Calculated properties

antiparallel bilayer of HfS2 with its upper layer shifted 1/6 of the cell's long diagonal from AbC CbA stacking, under a vertical pressure of 4 GPa, sites lettered from the bottom, anions in capitals, AbC AcB is at 1/3 by r²SCAN+rVV10 (remark: not checked against measurements) => energy (enthalpy) relative to AbC AcB stacking 107.79 meV per unit cell, interlayer spacing between the facing atomic planes 2.965 Å, electrostatic potential step (vacuum above minus below) 14.2 mV
CHC* → C2* + H* on Ru/Si-terminated RuSi(110) with the CsCl structure by harmonic transition-state theory on RPBE//rev-vdW-DF2 (remark: the surface itself rearranges) => log10 of the forward rate constant in s⁻¹ (200 °C) -3.0, log10 of the forward rate constant in s⁻¹ (300 °C) -0.2, log10 of the forward rate constant in s⁻¹ (400 °C) 1.7, log10 of the backward rate constant in s⁻¹ (300 °C, per site at unit coverages) 6.2